Computed values

[r2SCAN+U] Cs2Mn(SeO4)2·6H2O Tutton's salt: distance between the nearest hydrogen and oxygen atoms = 0.98 Å, distance between the nearest selenium and oxygen atoms = 1.64 Å, distance between the nearest manganese and oxygen atoms = 2.15 Å, distance between the nearest cesium and oxygen atoms = 3.07 Å
[r2SCAN meta-GGA] Sc2Hf2N3 in C2/m: ε2^inter(3 eV) = 8.3, ε2^inter(5 eV) = 4.4